According to optB88-vdW//rev-vdW-DF2, the reaction MoOCl4* → MoOCl3* + Cl* on Mo(110) precovered with 5.3 O per nm² (1.12 nm² cell) (remark: the same calculation in rev-vdW-DF2 missed its lab check on clean surfaces' barriers; it may split as it lands; the layer rearranges into a higher form than its reference, and a lower one may exist) has a reverse Ea relative to isolated adsorbed products of 0.89 eV.

According to optB88-vdW//rev-vdW-DF2, the decomposition of adsorbed MoF6 to adsorbed MoF5 and adsorbed F on silicon-terminated tetragonal MoSi2(112) with 9.7 preadsorbed fluorine atoms per square nanometer (1.24 nm² cell) (remark: the same calculation in rev-vdW-DF2 missed its lab check on clean surfaces' barriers; the surface itself rearranges; the layer rearranges into a higher form than its reference, and a lower one may exist; an adsorbed state may be short-lived; it may split as it lands; the barrier may be too high, as the path starts above the reactants' lowest state; may include a further rebuilding of the surface) has a reverse Ea relative to isolated adsorbed products of 0.23 eV.

According to rev-vdW-DF2, the reaction Ti(C6H6)2* → Ti(cyclo[CCHCHCHCHCH])(C6H6)* + H* on Si-terminated C54-TiSi2(111) precovered with 15.4 Si per nm² (1.82 nm² cell) (remark: this method missed its lab check on clean surfaces' barriers; the surface itself rearranges; the layer rearranges into a lower form than its reference; the barrier may be too high, as the path starts above the reactants' lowest state; the layer is metastable; the barrier may be too low, as DFT didn't follow the whole path) has a reverse Ea relative to isolated adsorbed products of 2.03 eV.

At the optB88-vdW//rev-vdW-DF2 level, the reaction HCl* → Cl* + H* on Ni/Si-terminated NiSi(111) precovered with 3.5 Cl per nm² (1.16 nm² cell) (remark: the same calculation in rev-vdW-DF2 missed its lab check on clean surfaces' barriers; the layer rearranges into a higher form than its reference, and a lower one may exist) shows a reverse Ea relative to isolated adsorbed products of 1.22 eV.

According to rev-vdW-DF2, AlH(CH3)2(ads) → AlH(CH3)(ads) + CH3(ads) on θ-CuAl2(001) (Al termination, acetylacetonate precoverage 2.2 nm⁻²) (1.83 nm² cell, acac: acetylacetonate) (remark: this method missed its lab check on clean surfaces' barriers; the surface itself rearranges; the layer rearranges into a higher form than its reference, and a lower one may exist; the layer has a lower arrangement that the search missed; counts from the reactant's rearranged layer) has a reverse Ea relative to isolated adsorbed products of 0.39 eV.

At the r2SCAN+rVV10//rev-vdW-DF2 level, the reaction H2* → 2 H* on Ru(0001) precovered with 1.9 dmpd per nm² (1.59 nm² cell, dmpd: 2,4-dimethylpentadienyl) (remark: the same calculation in rev-vdW-DF2 missed its lab check on clean surfaces' barriers) shows a reverse Ea relative to isolated adsorbed products of 0.79 eV and an energy of the activated complex relative to the reactant in the gas phase of -0.33 eV.

According to RPBE//rev-vdW-DF2, the reaction cyclo[CCHCHCHCH]* → cyclo[CCCHCHCH]* + H* on Al/Sc-terminated Al3Sc(111) precovered with 13.8 Al per nm² (1.16 nm² cell) (remark: the surface itself rearranges; an adsorbed state may be short-lived) has a reverse Ea relative to isolated adsorbed products of 0.72 eV.

At the RPBE//rev-vdW-DF2 level, chlorine-assisted abstraction NH3* + Cl* → NH2* + HCl* on Rh(111) precovered with 4.0 Cl per nm² (1.01 nm² cell) (remark: an adsorbed state may be short-lived; only an estimate, as no saddle converged) shows a reverse Ea relative to isolated adsorbed products of 0.23 eV.

At the RPBE//rev-vdW-DF2 level, the bond scission step SiH4* → SiH3* + H* on the Co/Si-terminated (100) facet of CoSi decorated with Co adatoms at 20.5 nm⁻² (1.17 nm² cell) (remark: an adsorbed state may be short-lived; the barrier may be too low, as DFT didn't follow the whole path) shows a reverse Ea relative to isolated adsorbed products of 0.92 eV.

At the optB88-vdW//rev-vdW-DF2 level, the reaction OH* → H* + O* on Al-terminated RuAl(100) precovered with 20.5 O per nm² (1.07 nm² cell) (remark: the same calculation in rev-vdW-DF2 missed its lab check on clean surfaces' barriers; the surface itself rearranges; an adsorbed state may be short-lived; the layer has a lower arrangement that the search missed; the barrier may be too high, as the path starts above the reactants' lowest state; the saddle has no imaginary mode on a rigid slab; may include a further rebuilding of the surface) shows a reverse Ea relative to isolated adsorbed products of 2.23 eV.

According to RPBE//rev-vdW-DF2, HF* → F* + H* on F-precovered Ir(211) (14.6 F atoms/nm²) (1.09 nm² cell) (remark: the layer rearranges into a higher form than its reference, and a lower one may exist; the layer has a lower arrangement that the search missed; only an estimate, as no saddle converged) has a reverse Ea relative to isolated adsorbed products of 0.44 eV.